Calculated properties

* antiperovskite Ni3InN: r²SCAN N 2p PDOS per atom integrated over occupied states 4.3, nitrogen 2p band centre (filled states only, Fermi level at zero) -6.39 eV
* La3CuGa3 (C2/m): r²SCAN La 5d PDOS per atom integrated over occupied states 2.1, lanthanum 5d band centre (filled states only, Fermi level at zero) -1.71 eV, La 4f PDOS per atom integrated over occupied states 0.1, lanthanum 4f band centre (filled states only, Fermi level at zero) -1.10 eV, Cu 3d PDOS per atom integrated over occupied states 9.7, copper 3d band centre (filled states only, Fermi level at zero) -2.95 eV
* cesium indium fluoride (Cs3In2F9) (No. 164): r²SCAN F 2p PDOS per atom integrated over occupied states 5.7, F 2p-band center vs. VBM (occupied states) -1.13 eV
* SbNSe (P21/c): r2SCAN+rVV10 Sb 5s PDOS per atom integrated over occupied states 1.8, Sb 5s-band center vs. VBM (occupied states) -8.52 eV, Sb 5p PDOS per atom integrated over occupied states 2.5, Sb 5p-band center vs. VBM (occupied states) -2.79 eV, N 2p PDOS per atom integrated over occupied states 3.0, N 2p-band center vs. VBM (occupied states) -7.04 eV
* titanium platinum germanide (Ti2Pt9Ge) (No. 123): r²SCAN Ti 3d PDOS per atom integrated over occupied states 2.7, titanium 3d band centre (filled states only, Fermi level at zero) -3.52 eV, Pt 5d PDOS per atom integrated over occupied states 9.0, platinum 5d band centre (filled states only, Fermi level at zero) -4.00 eV, Ge 4s PDOS per atom integrated over occupied states 1.6, germanium 4s band centre (filled states only, Fermi level at zero) -9.40 eV
* Mg2RhAg intermetallic (No. 123): r²SCAN Rh 4d PDOS per atom integrated over occupied states 8.9, rhodium 4d band centre (filled states only, Fermi level at zero) -2.05 eV, Ag 4d PDOS per atom integrated over occupied states 9.9, silver 4d band centre (filled states only, Fermi level at zero) -5.39 eV
* Sr4CmTi5O15 (C2/m): r2SCAN+U per-atom curium 6d orbital population (occupied states) 1.0, Cm 6d band centre vs. E_F (occupied states) -5.81 eV, per-atom curium 5f orbital population (occupied states) 7.1, Cm 5f band centre vs. E_F (occupied states) -4.37 eV, Ti 3d PDOS per atom integrated over occupied states 2.0, titanium 3d band centre (filled states only, Fermi level at zero) -6.08 eV
* lead yttrium silver sulfide (PbYAgS3) (No. 12): r²SCAN S 3p PDOS per atom integrated over occupied states 4.8, S 3p-band center vs. VBM (occupied states) -2.66 eV
* TlSnAsSe3 (No. 11): r2SCAN+rVV10 Tl 6s PDOS per atom integrated over occupied states 1.9, Tl 6s-band center vs. VBM (occupied states) -5.23 eV, Tl 6p PDOS per atom integrated over occupied states 1.1, Sn 5s PDOS per atom integrated over occupied states 1.8, Sn 5s-band center vs. VBM (occupied states) -5.95 eV, Sn 5p PDOS per atom integrated over occupied states 1.8
* C13H10ClNO2 (No. 2): r2SCAN+rVV10 C 2p PDOS per atom integrated over occupied states 2.7, C 2p-band center vs. VBM (occupied states) -5.57 eV, H 1s PDOS per atom integrated over occupied states 0.6, H 1s-band center vs. VBM (occupied states) -6.79 eV, O 2p PDOS per atom integrated over occupied states 4.5, O 2p-band center vs. VBM (occupied states) -5.24 eV
* hexagonal K2SiF6: r²SCAN K 3p PDOS per atom integrated over occupied states 6.0, K 3p-band center vs. VBM (occupied states) -9.17 eV, Si 3p PDOS per atom integrated over occupied states 0.6, Si 3p-band center vs. VBM (occupied states) -3.79 eV, F 2p PDOS per atom integrated over occupied states 5.7, F 2p-band center vs. VBM (occupied states) -1.70 eV
* Cu2SbSe4 (No. 111): r²SCAN Cu 3d PDOS per atom integrated over occupied states 9.6, copper 3d band centre (filled states only, Fermi level at zero) -2.26 eV, Sb 5s PDOS per atom integrated over occupied states 1.5, antimony 5s band centre (filled states only, Fermi level at zero) -10.42 eV, Sb 5p PDOS per atom integrated over occupied states 2.6, Se 4p PDOS per atom integrated over occupied states 4.6
* ZrCr2 (I41/amd): r²SCAN Zr 4d PDOS per atom integrated over occupied states 3.1, zirconium 4d band centre (filled states only, Fermi level at zero) -1.59 eV, Cr 3d PDOS per atom integrated over occupied states 5.0, chromium 3d band centre (filled states only, Fermi level at zero) -1.82 eV
* barium nickel silver phosphide (BaNiAgP) (No. 129): r²SCAN Ba 5p PDOS per atom integrated over occupied states 6.0, barium 5p band centre (filled states only, Fermi level at zero) -13.97 eV, Ni 3d PDOS per atom integrated over occupied states 8.9, nickel 3d band centre (filled states only, Fermi level at zero) -2.40 eV, Ag 4d PDOS per atom integrated over occupied states 9.9, silver 4d band centre (filled states only, Fermi level at zero) -4.71 eV
* scandium iron germanide (ScFeGe) (No. 62): r²SCAN Ge 4p PDOS per atom integrated over occupied states 3.5, germanium 4p band centre (filled states only, Fermi level at zero) -2.92 eV
* C2H4N8O6 (P-1): r2SCAN+rVV10 C 2p PDOS per atom integrated over occupied states 2.3, C 2p-band center vs. VBM (occupied states) -5.55 eV, H 1s PDOS per atom integrated over occupied states 0.5, H 1s-band center vs. VBM (occupied states) -6.11 eV, O 2p PDOS per atom integrated over occupied states 4.3, O 2p-band center vs. VBM (occupied states) -3.18 eV
* lanthanum cobalt platinum arsenide (La2CoPt3As4) (No. 115): r²SCAN La 5d PDOS per atom integrated over occupied states 2.2, lanthanum 5d band centre (filled states only, Fermi level at zero) -3.05 eV, La 4f PDOS per atom integrated over occupied states 0.2, lanthanum 4f band centre (filled states only, Fermi level at zero) -1.92 eV, Co 3d PDOS per atom integrated over occupied states 7.8, cobalt 3d band centre (filled states only, Fermi level at zero) -2.22 eV
* Sr5IrAu intermetallic (No. 15): r²SCAN Ir 5d PDOS per atom integrated over occupied states 9.0, iridium 5d band centre (filled states only, Fermi level at zero) -1.77 eV, Au 5d PDOS per atom integrated over occupied states 9.9, gold 5d band centre (filled states only, Fermi level at zero) -4.63 eV
* copper aluminum silicide (Cu5Al2Si) (No. 55): r²SCAN Cu 3d PDOS per atom integrated over occupied states 9.7, copper 3d band centre (filled states only, Fermi level at zero) -3.99 eV, Al 3p PDOS per atom integrated over occupied states 2.7, aluminum 3p band centre (filled states only, Fermi level at zero) -4.56 eV, Si 3p PDOS per atom integrated over occupied states 3.2, silicon 3p band centre (filled states only, Fermi level at zero) -4.81 eV
* TlGd(SeO4)2 (No. 164): r²SCAN Tl 6s PDOS per atom integrated over occupied states 2.0, Tl 6s-band center vs. VBM (occupied states) -1.61 eV, Tl 6p PDOS per atom integrated over occupied states 0.4, Tl 6p-band center vs. VBM (occupied states) -2.01 eV, Gd 5d PDOS per atom integrated over occupied states 1.1, Gd 5d-band center vs. VBM (occupied states) -3.32 eV
* dysprosium platinum silicide (DyPt2Si2) (No. 129): r²SCAN Dy 5d PDOS per atom integrated over occupied states 2.2, dysprosium 5d band centre (filled states only, Fermi level at zero) -3.02 eV, Pt 5d PDOS per atom integrated over occupied states 8.9, platinum 5d band centre (filled states only, Fermi level at zero) -4.65 eV, Si 3p PDOS per atom integrated over occupied states 2.9, silicon 3p band centre (filled states only, Fermi level at zero) -4.42 eV
* PdIn10S10 (Pbam): r2SCAN+rVV10 Pd 4d PDOS per atom integrated over occupied states 9.2, Pd 4d-band center vs. VBM (occupied states) -3.04 eV, In 5s PDOS per atom integrated over occupied states 1.1, In 5s-band center vs. VBM (occupied states) -4.77 eV, In 5p PDOS per atom integrated over occupied states 1.5, S 3p PDOS per atom integrated over occupied states 4.6
* Ag2Se2O7 (P-1): r²SCAN Ag 4d PDOS per atom integrated over occupied states 9.9, Ag 4d-band center vs. VBM (occupied states) -1.11 eV, Se 4p PDOS per atom integrated over occupied states 1.4, Se 4p-band center vs. VBM (occupied states) -6.62 eV, O 2p PDOS per atom integrated over occupied states 4.7, O 2p-band center vs. VBM (occupied states) -3.78 eV
* GaSiPS (No. 156): r2SCAN+rVV10 Ga 4s PDOS per atom integrated over occupied states 1.1, Ga 4s-band center vs. VBM (occupied states) -7.68 eV, Ga 4p PDOS per atom integrated over occupied states 1.8, Si 3p PDOS per atom integrated over occupied states 2.6, P 3p PDOS per atom integrated over occupied states 3.6, P 3p-band center vs. VBM (occupied states) -3.51 eV
* Ca2CuZn7 intermetallic (No. 115): r²SCAN Cu 3d PDOS per atom integrated over occupied states 9.8, copper 3d band centre (filled states only, Fermi level at zero) -2.99 eV, Zn 3d PDOS per atom integrated over occupied states 10, zinc 3d band centre (filled states only, Fermi level at zero) -7.48 eV
* LaPd4Al intermetallic (No. 65): r²SCAN Al 3p PDOS per atom integrated over occupied states 2.1, aluminum 3p band centre (filled states only, Fermi level at zero) -3.26 eV
* Sc3AsN (No. 63): r²SCAN N 2p PDOS per atom integrated over occupied states 4.2, nitrogen 2p band centre (filled states only, Fermi level at zero) -4.01 eV
* EuYbSn intermetallic (No. 194): r²SCAN Yb 4f PDOS per atom integrated over occupied states 13.8, ytterbium 4f band centre (filled states only, Fermi level at zero) -0.28 eV, Sn 5s PDOS per atom integrated over occupied states 1.2, tin 5s band centre (filled states only, Fermi level at zero) -7.14 eV, Sn 5p PDOS per atom integrated over occupied states 3.0, tin 5p band centre (filled states only, Fermi level at zero) -1.75 eV
* LaPd4Ga2 intermetallic (No. 136): r²SCAN Ga 4s PDOS per atom integrated over occupied states 1.2, gallium 4s band centre (filled states only, Fermi level at zero) -6.80 eV, Ga 4p PDOS per atom integrated over occupied states 2.0, gallium 4p band centre (filled states only, Fermi level at zero) -3.11 eV
* TlFe(PO4)2 (No. 12): r2SCAN+U Tl 6s PDOS per atom integrated over occupied states 0.8, Tl 6s-band center vs. VBM (occupied states) -6.23 eV, Tl 6p PDOS per atom integrated over occupied states 0.7, Tl 6p-band center vs. VBM (occupied states) -4.56 eV, Fe 3d PDOS per atom integrated over occupied states 5.6, Fe 3d-band center vs. VBM (occupied states) -5.92 eV
* Ti6Nb5Au intermetallic (No. 71): r²SCAN Ti 3d PDOS per atom integrated over occupied states 2.9, titanium 3d band centre (filled states only, Fermi level at zero) -1.24 eV, Nb 4d PDOS per atom integrated over occupied states 4.5, niobium 4d band centre (filled states only, Fermi level at zero) -1.52 eV, Au 5d PDOS per atom integrated over occupied states 9.5, gold 5d band centre (filled states only, Fermi level at zero) -5.37 eV
* Pb4GdSb3O13 (No. 160): r²SCAN O 2p PDOS per atom integrated over occupied states 5.0, O 2p-band center vs. VBM (occupied states) -2.42 eV